Computed values

Q: What does DFT-r2SCAN give for a freestanding 0.87 nm thick membrane with (111) surface orientation, made of orthorhombic TiSi₂ (space group Fddd, No. 70) (axes labelled so that a is shortest and c longest, 14-layer slab, both surfaces Si-terminated, cut plane 0.28 Å above the next Si layer, 4.4 F atoms/nm² in an ordered overlayer on the upper surface, T = 300 K, transport along [11̄0]) (remark: not checked against measurements; for the clean film: partly reconstructed from the ideal cut)?
A: The ballistic conductance ratio G/G_clean (same crystallographic direction) is 0.796.

Task: estimate the DFT-PBEsol result for Hf interface diffusion at the Cu(111) ∥ TaN(0001) CSL interface (WC-type TaN, Ta termination) (4:3 lattice match, 30° rotation, strains of -0.6% and -0.6% in TaN) (remark: the same calculation in r2SCAN missed its lab check; an idealized interface; may depend on the cell's width).
Answer: diffusion activation energy along [1̄01], including any defect formation 1.05 eV, diffusion activation energy along [12̄1], including any defect formation 1.05 eV, activation energy difference relative to bulk diffusion, along the easiest direction -0.69 eV and Q_gb,min − Q_bulk + E_seg -0.79 eV

Q: What does harmonic transition-state theory on r2SCAN+rVV10//rev-vdW-DF2 give for the reaction Ir(cyclo[CH2CH2CHCHCH2CHCHCH])(Cp)* → Ir(Cp)* + cyclo[CH2CH2CHCHCH2CHCHCH]* on Ir(100) (remark: the same calculation in rev-vdW-DF2 missed its lab check on barriers; an adsorbate's ring lies on the surface, and has nearly left its metal; a much lower path may exist; an earlier saddle may be higher)?
A: The log10 of the forward rate coefficient in s⁻¹ at 200 °C is -5.2, the log10 of the forward rate coefficient in s⁻¹ at 300 °C is -2.0 and the log10 of the forward rate coefficient in s⁻¹ at 400 °C is 0.3.

Task: estimate the DD-PBE0 on HSE06 geometries result for the (Si_{C}–V_{C}) defect complex in cubic diamond (C) (charge 0, spin 1, about D3d symmetry, nucleus: C with 3 C at 1.52 to 1.54 Å and 1 Si at 1.99 Å, with the most spin, mean of 6 alike).
Answer: isotropic ¹³C hyperfine coupling constant 36.0 MHz, ¹³C anisotropic hyperfine parameter b (A∥ = a + 2b) 11.7 MHz and atomic spin population (Voronoi partitioning) 0.203 electrons

Task: estimate the PBEsol on rescaled r2SCAN geometries result for a freestanding 3.04 nm thick membrane with (112) surface orientation, made of tetragonal TaP (space group I4₁md, No. 109) (Ta-terminated upper face, dissimilar lower face, 28 atomic layers) (remark: functionals differ widely on its moments).
Answer: g(E_F), electronic density of states per atom at the Fermi level 0.238 states/(eV atom)

Task: estimate the PBEsol ΔSCF on r2SCAN+rVV10 geometries result for a C atom (bonded to 3 H and C) of intact adsorbed EtOH on fluorinated anatase TiO2(101), with 5.2 terminal F and 5.2 bridging F per nm² (coverage 0.86 per nm²) (remark: its lab check passed, but had no case like this).
Answer: C 1s BE (vs. E_vac of the adsorbate-free surface, one-point calibration to experiment) 291.15 eV

Task: estimate the r2SCAN molecular dynamics result for one impact of a neutral 35 eV Ar atom on reconstructed amorphous Al₂O₃ with F (incidence 0° from the normal, target 0.1 Å from the outermost atom, F, straight path 0.07 Å from F elevated 1.3 Å above the top and 0.98 Å from Al at the top, T_slab = 0 K) (remark: one trajectory, not a mean; a learned potential made the glass).
Answer: final KE of the retained atoms (t = 334 fs) 9.86 eV, end-of-run PE gain (after 334 fs) 11.74 eV and energy transferred to the surrounding solid, modelled by damping, over the full 334 fs trajectory 12.75 eV

Task: estimate the rev-vdW-DF2 result for the Al(CH₃)₂Cl* → Al(CH₃)₂* + Cl* step on Al/Sc-terminated Al₃Sc(111) carrying 2.5 preadsorbed acetylacetonate (acac) ligands per nm² (2.03 nm² cell, acac: acetylacetonate) (remark: the barrier may be too high, as the path starts above the reactants' lowest state).
Answer: transition-state Al–Cl bond length for the bond being broken 3.50 angstrom, magnitude of the TS imaginary frequency with the slab atoms held fixed 18 cm-1, net Bader charge of the adsorbate at the transition state -1.15 e and ZPE correction to the forward barrier -0.01 eV

Q: What does binary-encounter-Bethe (BEB) theory on G0W0 levels//ωB97X-D3(BJ) give for gaseous Mo(iPrCp)H (name: hydrido(isopropylcyclopentadienyl)molybdenum) (remark: not checked against measurements; a ground state's spin is unsure)?
A: The σ_max (total electron-impact ionization) is 28.3 Å² and the electron energy E_max at peak ionization cross section is 68 eV.

Task: estimate the DFT-r2SCAN result for interstitially incorporated Ir in amorphous Y₂Si₂O₇ (charge state 0, ground-state site in each structural model, averaged over models) (remark: this method missed its lab check; a learned potential made the glass).
Answer: distance between Ir and the closest atom 2.00 angstrom

Q: What does DFT-r2SCAN give for an O atom (bonded to 1 Ga and 2 Zn; 3.88 Å from the defect) at interstitial H (charge -1; as a hydroxyl; nearest metals Zn at 2.4 Å, In at 2.4 Å, Zn at 2.4 Å, In at 2.5 Å and Zn at 2.9 Å) in a-In–Ga–Zn–O with cation ratio In:Ga:Zn = 5:1:6 (remark: not checked against measurements; a learned potential made the glass; the structure isn't a minimum in HSE06; it may ionize in a larger cell; metals trap two of the electrons, and in HSE06 such forms are almost never as stable as charge +1; without the cell's charged background, about 0.2 eV higher per unit of positive charge; with the core hole its sign may differ)?
A: The O 1s binding energy shift in the initial-state approximation, relative to the O mean in the pristine film is 0.13 eV and the initial-state contribution to the O 1s binding energy shift, referenced to the same atom with no defect present is 0.13 eV.

Q: What does LAK on r2SCAN geometries give for an O atom (bonded to 4 In; 2.56 Å from the defect) at an O vacancy holding one H (charge -1; as H on metal; the missing O was bonded to 4 In; nearest metals In at 2.0 Å, In at 2.0 Å, In at 2.5 Å, In at 2.5 Å and Zn at 3.4 Å) in a-In–Ga–Zn–O with cation ratio In:Ga:Zn = 10:1:1 (remark: such values missed their lab check; a learned potential made the glass; it may ionize in a larger cell; metals trap two of the electrons, and in HSE06 such forms are almost never as stable as charge +1)?
A: The ¹⁷O quadrupolar coupling constant C_Q is -1.94 MHz.

Task: estimate the rev-vdW-DF2 result for an adlayer of AlCl on Al/Cu-terminated η2-CuAl(001) (axes b < c < a) (slab area 1.23 × 10⁻¹⁴ cm² per cell) (remark: not checked against measurements).
Answer: coverage-averaged adsorption energy at 0.8/nm², per adsorbate, negative when stable -1.90 eV, coverage-averaged adsorption energy at 1.6/nm², per adsorbate, negative when stable -2.03 eV, coverage-averaged adsorption energy at 2.4/nm², per adsorbate, negative when stable -2.04 eV, coverage-averaged adsorption energy at 3.2/nm², per adsorbate, negative when stable -2.06 eV, coverage-averaged adsorption energy at 4.1/nm², per adsorbate, negative when stable -2.07 eV and coverage-averaged adsorption energy at 5.7/nm², per adsorbate, negative when stable -2.05 eV

Q: What does DFT-r2SCAN give for O vacancy near the amorphous Al₂O₃/amorphous SiO₂ interface (1.2 Å from interface 1 on the amorphous Al₂O₃ side) (remark: one site in one model; includes a wider rearrangement of the stack; an unsure charge correction; a lower structure may be missing; the same calculation in HSE06 missed its lab check)?
A: The +2/0 trap level above the valence band edge of amorphous Al₂O₃ is 3.11 eV.

Task: estimate the PBEsol ΔSCF on r2SCAN+rVV10 geometries result for a B atom (bonded to 3 Cl, and to O of the surface) of intact adsorbed BCl3 on hydroxylated MgO(111) (13.1 bridging OH/nm²) (coverage = 1.09/nm2) (remark: its lab check passed, but had no case like this; a bond of the surface opens).
Answer: B 1s BE (vs. E_vac of the adsorbate-free surface, one-point calibration to experiment) 195.43 eV

Q: What does DFT-HSE06 give for an O vacancy near the interface of HfO2/SiO2 on Si(001) (2.8 Å into the amorphous HfO2 from interface 3, the second interface of SiO2 with HfO2, at a site bonded to 4 Hf) (remark: one site in one model; a metastable level; a nearby site is lower; a lower state of another sort isn't counted; this method missed its lab check)?
A: The thermodynamic transition level ε(+1/0) relative to the Si valence band maximum is 0.33 eV, the trap depth below the Si conduction band, +1/0 transition is 0.79 eV, the +1/0 trap level above the valence band edge of amorphous HfO₂ is 3.56 eV, the E_C − E_t (+1/0, a-HfO₂) is 2.00 eV, the +1/0 trap level above the valence band edge of amorphous SiO₂ is 4.19 eV and the E_C − E_t (+1/0, a-SiO₂) is 3.28 eV.

Q: What does transition-state theory on rev-vdW-DF2//r2SCAN+rVV10 give for the etch step (*O)2SiF2 + ClF3(g) → (*O)SiF3 + *OClF2 (ClF3 breaking the Si-O back bond) on SiO₂(0001) (α-quartz, 9.7 geminal SiOH/nm²) (simulation box with 1.44 nm² in-plane area) (remark: r2SCAN+rVV10 missed its lab check on barriers; a lower path may exist)?
A: The log10 of the forward rate per vacant site (s⁻¹) from the gas at a reactant partial pressure of 1 Torr and 25 °C is -14.6, the log10 of the forward rate per vacant site (s⁻¹) from the gas at a reactant partial pressure of 1 Torr and 250 °C is -8.3, the log10 of the forward rate per vacant site (s⁻¹) from the gas at a reactant partial pressure of 1 Torr and 600 °C is -4.7, the log10(k/s⁻¹) for barrier crossing from the adsorbed state at 25 °C is -12.9, the log10(k/s⁻¹) for barrier crossing from the adsorbed state at 250 °C is -2.5 and the log10(k/s⁻¹) for barrier crossing from the adsorbed state at 600 °C is 3.0.

Task: estimate the PBEsol ΔSCF on r2SCAN+rVV10 geometries result for a surface F atom (bonded to Al, and to Al of the adsorbate; 0.1 Å below the adsorbate-free surface's top heavy atom; one of 2 alike) beside intact adsorbed AlCl3 on AlN(0001) with 0.75 F per top-layer Al atom (coverage = 1.00/nm2) (remark: its lab check passed, but had no case like this; the slab has an unscreened polarization field; partly dissociated, with a bond stretched by over 18%; the slab's own field lowers the top's lines by roughly 0.55 eV against the substrate's; at best metastable, as a reacted form is lower; a bond of the surface opens).
Answer: F 1s BE (vs. E_vac of the adsorbate-free surface, one-point calibration to experiment) 693.39 eV

Task: estimate the HISS result for the (Sb_{Si}–Siᵢ) defect complex in diamond cubic Si (μ_tot(q = +1) = 0 μB, μ_tot(q = 0) = 1 μB, q = +1 in a metastable atomic configuration) (remark: it has rearranged away from the named sites; such values missed their lab check).
Answer: lattice relaxation energy in charge state +1, starting from the relaxed structure of charge state 0 0.04 eV, Huang–Rhys factor S for relaxation in charge state +1 from the geometry of charge state 0 2.9, effective vibrational quantum ħΩ at charge +1 along the generalized coordinate Q between charge states +1 and 0 14 meV, lattice relaxation energy in charge state 0, starting from the relaxed structure of charge state +1 0.05 eV, Huang–Rhys factor S for relaxation in charge state 0 from the geometry of charge state +1 3.1 and effective vibrational quantum ħΩ at charge 0 along the generalized coordinate Q between charge states +1 and 0 15 meV

Task: estimate the PBEsol ΔSCF on r2SCAN+rVV10 geometries result for a Ga atom (bonded to 3 Cl, and to Si of the surface) of intact adsorbed GaCl3 on clean NiSi(010) (Pnma setting, b the shortest axis) (coverage = 0.89/nm2) (remark: its lab check passed, but had no case like this; the thin slab distorts; the surface is metastable, as it has a lower form; partly dissociated, with a bond stretched by over 18%; its calibration, in a metal, may not carry over; at best metastable, as a reacted form is lower).
Answer: binding energy of the Ga 2p3/2 photoemission line (zero at the Fermi level, calibrated using one measured line) 1117.31 eV

Task: estimate the DFT-r2SCAN result for ZnS:Mg (50 cat%), layered hexagonal structure with the layers fixed flat (zero pressure, one Zn₂₄Mg₂₄S₄₈ SQS) (remark: not checked against measurements).
Answer: energy referenced to the wurtzite polymorph 211.8 meV per formula unit

Q: What does PBEsol on r2SCAN geometries give for Co in solid solution in cubic AlRh (space group Pm3̄m, No. 221) (rich limits from the elemental reference phases or the onset of spontaneous vacancy formation, neglecting secondary compound phases) (remark: the same calculation in r2SCAN missed its lab check; this route is in doubt)?
A: The equilibrium activation energy Q for diffusion via Rh vacancies in the Rh-rich limit, measured from its lowest-energy site is 6.36 eV and the activation energy for Rh-vacancy-mediated diffusion at equilibrium under Al-rich conditions, referenced to the most stable site is 3.49 eV.

Q: What does r2SCAN+rVV10 give for a surface Hf atom (bonded to 6 O, and to F of the adsorbate; 1.6 Å below the adsorbate-free surface's top heavy atom) beside reacted HF (split into F (on Hf) and H (on N)) on aminated monoclinic HfO2(001), with 3.8 bridging NH2 and 3.8 bridging OH per nm² (coverage 0.95 per nm²) (remark: the surface is metastable, as it has a lower form; other products may be lower)?
A: The shortest Hf-O bond distance is 2.01 angstrom, the maximum bond distance r_max(Hf–O) is 2.26 angstrom and the Hf–F bond length to the adsorbate is 2.17 angstrom.

Q: What does HSE06 on r2SCAN geometries give for an In atom (bonded to 5 O at 2.10 to 2.22 Å) in amorphous In₂O₃ (sample 6, generated by quenching, no defect introduced) (remark: such values missed their lab check, which had only other elements; a learned potential made the glass)?
A: The ¹¹⁵In quadrupolar coupling constant C_Q is 303 MHz.

Q: What does DFT-HSE06 give for an As_{Se} center in zinc blende ZnSe (space group F4̄3m, No. 216) (spin magnetic moments of 1 and 0 μB in charge states 0 and -1, respectively)?
A: The mass-weighted structural difference ΔQ = (Σ m_i ΔR_i²)^½ between charge states 0 and -1 is 2.89 amu^½ Å and the largest atomic displacement between the 0 and -1 charge states is 0.18 angstrom.

Q: What does rev-vdW-DF2//r2SCAN+rVV10 give for the reaction O-H* + Zr(NEtMe)4 → O-Zr(NEtMe)3* + HNEtMe (first ligand exchange) on hydroxylated hexagonal La2O3(0001), with 10.0 OH per nm² (1.20 nm² cell) (remark: not checked against measurements; includes a rearrangement after desorption)?
A: The desorption energy of the volatile product is -0.28 eV.

Task: estimate the DFT-r2SCAN result for O bound to the C vacancy in trigonal Ta₂C (space group P3̄m1, No. 164) (nearest neighbors of O: 6 Ta) (remark: rough, from a coarse k-mesh).
Answer: V_rel -0.7 Å3

Q: What does LAK on r2SCAN geometries give for an O atom (bonded to 2 In and 2 Ga; 2.90 Å from the defect) at an O vacancy (charge +2; the missing O was bonded to 4 In; nearest metals In at 2.5 Å, In at 2.6 Å, In at 2.7 Å, In at 2.8 Å and Ga at 2.9 Å) in amorphous oxide of In and Ga in the atomic ratio 3:1 (remark: such values missed their lab check; a learned potential made the glass)?
A: The ¹⁷O quadrupolar coupling constant C_Q is 2.55 MHz.

Task: estimate the r2SCAN+rVV10 result for the reaction Si-O + CH3OH → Si-OCH3 + H-O of one molecule with one Si-O bond in porous organosilicate glass (SiCOH) with two methyl groups to three Si (modelled as Si27C18O45H54) (at one 1.63 Å bond picked for a low product, with the attacked Si bonded to 3 O and 1 C, and the leaving O to 2 Si at an angle of 138° to the bond, with the molecule beside it, before it reacts) (remark: the glass is a bond-switching model).
Answer: net charge on the attacked Si by Bader partitioning 3.16 e, Bader effective charge of the departing O atom -1.64 e, Bader charge of the molecule-derived O -1.15 e and net atomic charge of the transferred H from Bader analysis 0.60 e

Task: estimate the transition-state theory on RPBE with r2SCAN+rVV10's prefactor result for a single Au adatom on W(100) (remark: the same calculation in r2SCAN+rVV10 missed its lab check on barriers).
Answer: hopping rate per path in the easiest direction at 25 °C 7.6e+07 s⁻¹, hopping rate per path in the easiest direction at 100 °C 5.4e+08 s⁻¹, hopping rate per path in the easiest direction at 250 °C 5e+09 s⁻¹ and hopping rate per path in the easiest direction at 400 °C 1.7e+10 s⁻¹

Task: estimate the PBEsol ΔSCF on HSE06 geometries result for an O atom (bonded to 4 Hf at 2.03 to 2.69 Å; 4.5 Å from the defect's centre; 5.3 Å into the amorphous HfO2 from the interface) at interstitial H (charge -1; 2.9 Å into the amorphous HfO2 from the interface) in a stack of a-HfO₂ on a-SiO₂ (remark: atoms' shifts narrowly missed their lab check; one small model of the interface; includes a wider rearrangement of the stack).
Answer: O 1s binding energy shift relative to the average inside the defect-free amorphous HfO₂ -0.68 eV, initial-state part of ΔE_B(O 1s) w.r.t. the mean E_B of interior sites in amorphous HfO₂ with the defect absent -0.48 eV and final-state contribution to the O 1s core-level shift relative to the mean line inside defect-free amorphous HfO₂ -0.20 eV

Task: estimate the PBEsol ΔSCF on HSE06 geometries result for an O atom (bonded to 2 Ga at 1.77 to 1.82 Å with an angle of 144°; 1.1 Å into the β-Ga2O3 from the interface) in a stack of amorphous SiO2 on β-Ga2O3(001) (remark: atoms' shifts narrowly missed their lab check; one small model of the interface).
Answer: E_B(O 1s) − mean E_B(O 1s, β-Ga₂O₃ interior) -0.74 eV, initial-state part of the O 1s shift (relative to the mean line inside the β-Ga2O3) -0.79 eV and final-state (screening) part of the O 1s shift (relative to the mean line inside the β-Ga2O3) 0.05 eV